A free-standing 1.3 nm thick (0001) film of TaN (P-6m2, #187) (9 atomic layers, Ta-terminated on both sides, ordered N adlayer of 6.7 atoms/nm² on the top surface, T = 300 K, transport along [11-20]) was studied in PBEsol on rescaled r2SCAN geometries (remark: not checked against measurements; a slightly lower magnetic state may exist; for the clean film: functionals differ widely on its moments), where its ratio to the clean film's ballistic conductance (along the same crystal direction) equals 0.922.

Within PBEsol on rescaled r2SCAN geometries, a free-standing 1.14 nm thick (001) film of TaP (I4_1md, #109) (thickness: 8 atomic layers, termination: asymmetric (Ta on top), top-side adsorbate: ordered F at 9 atoms/nm², temperature: 300 K, transport axis: in-plane <100> with the lower conductance) (remark: not checked against measurements; for the clean film: functionals differ widely on its moments) is found to have a ratio to the clean film's ballistic conductance (along the same crystal direction) of 0.557.